cubic perovskite strontium zirconium trioxide | GGA-PBE | effective mass of electrons 0.51 m_0
TaInSe4 (space group #65) | MACE-MPA-0 (machine-learned potential) (remark: without LO-TO splitting) | highest Γ-point phonon frequency 213 cm^-1
Sc2Al2C2Sn (space group #160) | r2SCAN meta-GGA | density of states N(E) averaged over approximately EF ± 0.2 eV 0.378 states/eV per atom
L10 iron palladium | MACE-MPA-0 (machine-learned potential) | K0 168 GPa
AlSc6N7 (space group #12) | r2SCAN+rVV10 | E_f -2.1 eV atom⁻¹
TaAlS2Se2 (space group #6) | PBE+D3(BJ) | density of states N(E) averaged over approximately EF ± 0.2 eV 0.192 states/eV per atom
Ta5V5N12 (space group P321) | MACE-MPA-0 (machine-learned potential) | K0 214 GPa
theta-dinickel silicide | DFT-LDA | density of states N(E) averaged over approximately EF ± 0.2 eV 0.536 states/eV per atom